1. γ-InSe in R3m, interstitial P: HSE06 hybrid DFT (remark: a lower state may be missing; unreliable, as a larger cell changes the relaxation energy greatly; this method missed its lab check on levels) dFC (hole capture, initial charge state -1) 0.31 eV, average phonon energy for hole capture in charge state -1 16 meV